Simulation summary

HSE06@PBE predicts that a sheet of SnSe (+1% biaxial strain in its plane) has an electron affinity of 3.3 eV. GGA-PBEsol gives a 2D slab of arsenious sulfide (As2S3) (fixed As2Se3 cell) an electron affinity of 5.1 eV. LDA predicts that a 2D slab of Bi3SbTe6 (isotropic in-plane strain of +2%) has an electron affinity of 4.7 eV. PW91 gives a 2D slab of ordered MoSe0.5S1.5 (isotropic in-plane strain of -0.8%) an electron affinity of 4.1 eV. MS2 gives a 2D slab of molybdenum(IV) selenide (MoSe2) an electron affinity of 4.0 eV. HSE06@PBE predicts that a sheet of Sn2SSe has an electron affinity of 3.1 eV. HSE06@PBE predicts that a 2D slab of WSSe has an electron affinity of 3.3 eV. LDA predicts that a sheet of ZrSn3S8 (+1.5% uniaxial strain in its plane, at right angles to a shortest lattice vector) has an electron affinity of 6.2 eV. r²SCAN predicts that a 2D slab of zirconium disulphide (ZrS2) has an electron affinity of 5.2 eV. TPSS gives a 2D slab of plumbous oxide (PbO) (isotropic in-plane strain of +1%) an electron affinity of 1.9 eV. PBE0@PBE predicts that a 2D slab of gallium mononitride (GaN) has an electron affinity of 2.4 eV. SCAN predicts that a 2D slab of dibismuth tritelluride (Bi2Te3) (isotropic in-plane strain of +2%) has an electron affinity of 4.8 eV.